| compound | space group | case | method | remark | interatomic distance of the most elongated Ru-Si neighbor pair at 9% strain in tension [Å] | interatomic distance of the most elongated Ru-Si neighbor pair at 12% strain in tension [Å] | interatomic distance of the most elongated Ru-Si neighbor pair at 15% strain in tension [Å] | interatomic distance of the most elongated Ru-Si neighbor pair at 18% strain in tension [Å] | interatomic distance of the most elongated Ru-Si neighbor pair at 21% strain in tension [Å] | interatomic distance of the most elongated Ru-Si neighbor pair at 24% strain in tension [Å] |
|---|---|---|---|---|---|---|---|---|---|---|
| RuSi | Pm-3m | in uniaxial strain normal to (110), lateral lattice held | r2SCAN meta-GGA | past the first instability in r2SCAN | 2.676 | 2.728 | 2.781 | 2.834 | 2.887 | 2.940 |